Calculated properties

When Hg2PCl2 [C2/m] is calculated with DFT (LDA), the average volume per atom is 22.7 A^3/atom.

When monoclinic BaMgB2O5 [C2] (+1% biaxial strain in the (100) plane, other dimensions held) is calculated with DFT-PBEsol, the minimum optical phonon frequency ω_min at the Γ point (imaginary modes negative) is 97.61 cm^-1.

When rhombohedral MgMoCl6 [R-3] is calculated with DFT-PBEsol, the density of states within about 0.2 eV of the Fermi energy is 0.555 states/eV per atom, the spin polarisation near the Fermi level is 100 %, the G_Hill is 20.11 GPa, the E_Hill is 48.74 GPa, the C11 is 48.71 GPa and the C12 is 9.43 GPa.

When rhombohedral Ti2GaN [R3m] is calculated with MACE-MPA-0 (machine-learned potential), the C44 is 91.27 GPa, the Poisson's ratio (Hill) is 0.234, the polycrystalline longitudinal sound velocity is 6.960 km s⁻¹, the S-wave velocity of the polycrystalline material is 4.100 km s⁻¹ and the elastic-constant Debye temperature TD is 573.9 K.

When orthorhombic Au3Sn [Pmmn] is calculated with DFT-PBEsol (remark: without LO-TO splitting), the highest-frequency Γ mode without LO–TO splitting is 136 cm^-1.

We ran rev-vdW-DF2 on InSi2HS [P3m1] and found that its C33 is 23.41 GPa, its C44 is 13.75 GPa and its Poisson's ratio (Hill) is 0.208.

When NiAs-type BaO [P63/mmc] is calculated with MS-PBEl, the E_form is -2.51 eV per atom. Experimentally, BaO (Fm-3m) has a formation enthalpy of -559 kJ/mol, or -2.9 eV/atom (298 K).

We ran SG4 on SnGeO4 [Pmmm] and found that its average volume per atom is 10.9 A^3/atom.

We ran HSE06+D3 on hexagonal H (hydrogen) [P63/mmc] (at 4 GPa) and found that its crystallographic density Dx is 0.257 g/cm³, its ⟨dNN⟩ is 0.741 Å, its minimum distance from H to its nearest neighbors is 0.741 Å and its longest H–X distance (X = first-shell neighbor) is 0.741 Å. Experimentally, H2 (hcp, P63/mmc) at ambient pressure has a density of 0.088 g/cm³ (4 K).

We ran r2SCAN+rVV10+SOC on trigonal Hg3Sb2AsP3 [P31m] and found that its E_form is 0.14 eV per atom.

We ran DFT-PBEsol on trigonal LaSnSbS6 [P312] (remark: without LO-TO splitting) and found that its highest-frequency Γ mode without LO–TO splitting is 331 cm^-1.

We ran DFT-r2SCAN on monoclinic Y4ScAlN6 [C2/m] and found that its electron effective mass is 0.27 m₀.

When orthorhombic Ni3Au3Ag2 [Fmm2] is calculated with DFT (LDA) (remark: doubtful), the magnetic moment per atom is 0.06 μB/atom.

When triclinic CuAgAl2C2O2Cl8 [P1] (-1.5% uniaxial strain along [010]) is calculated with PET-OMat-S+D3(BJ) (machine-learned potential), the average volume per atom is 23.6 A^3/atom.

We ran DFT-r2SCAN on tetragonal MgTaIr2 [P4/mmm] and found that its density of states within about 0.2 eV of the Fermi energy is 0.514 states/eV per atom, its ⟨vF⟩ is 6.140 10⁵ m/s, its Drude ħω_p (rms average over x, y and z) is 6.430 eV, its ab-plane unscreened plasma frequency is 5.658 eV, its c-axis unscreened plasma energy is 7.747 eV and its orientationally averaged ρλ figure of merit is 8.886 10⁻¹⁶ Ω m².

When tetragonal CoNiAg4 [P4/mmm] (on the lattice of CoNiCu4) is calculated with r2SCAN+rVV10, the density of states within about 0.2 eV of the Fermi energy is 0.397 states/eV per atom, the spin polarisation near the Fermi level is -25.33 % and the largest local magnetic moment (spin contribution) is 1.674 μ_B.

When tetragonal Ba2HFCl2 [P-4m2] is calculated with optB88-vdW, the average volume per atom is 23.3 A^3/atom.

We ran DFT-HSE06 on cubic Au3VSe4 [P-43m] and found that its minimum optical phonon frequency ω_min at the Γ point (imaginary modes negative) is 29.36 cm^-1.

When In4BAs5 [R3m] (on the lattice of In4BSb5) is calculated with DFT-PBEsol (remark: without LO-TO splitting), the highest-frequency Γ mode without LO–TO splitting is 518 cm^-1.

When rhombohedral Rb3AuC4N4 [R3c] is calculated with DFT-HSE06 (remark: doubtful: the cell isn't fully relaxed), the minimum optical phonon frequency ω_min at the Γ point (imaginary modes negative) is 30.35 cm^-1.

We ran DFT-PBEsol on orthorhombic ZrMoNiSi3 [Amm2] and found that its minimum optical phonon frequency ω_min at the Γ point (imaginary modes negative) is 145.2 cm^-1.

When orthorhombic ScAl3N4 [Amm2] (-1.6% uniaxial strain along [010]) is calculated with SOGGA, the average volume per atom is 11.3 A^3/atom.

We ran rev-vdW-DF2 on Ta4Mo [R-3m] (+1.5% uniaxial strain along [11-20]) and found that its density of states within about 0.2 eV of the Fermi energy is 1.085 states/eV per atom.

We ran SevenNet-0+D3(BJ) (machine-learned potential) on triclinic NbIO4F2 [P1] and found that its G_Hill is 19.37 GPa, its E_Hill is 43.99 GPa, its highest zone-center phonon frequency of the computed cell is 913.6 cm^-1, its Poisson's ratio (Hill) is 0.135, its polycrystalline longitudinal sound velocity is 3.221 km s⁻¹ and its S-wave velocity of the polycrystalline material is 2.091 km s⁻¹.